First-principles data

Calculations on Ge_i in a-SiBCN:H (8% H) (0 charge state, average over supercells) with r²SCAN+rVV10 on r²SCAN geometries (remark: not checked against measurements; the glass is a bond-switching model; the guest binds to a flaw of the glass in some cells; a lower path may be missing) yield an overall barrier to travel 10 Å from the most stable position of 2.74 eV.

Calculations on magnesium interstitial in amorphous ZrSiO4 (+2 charge state, average over supercells) with HSE06 on r²SCAN geometries (remark: not checked against measurements; a learned potential made the glass) yield an overall barrier to travel 10 Å from the most stable position of 1.91 eV.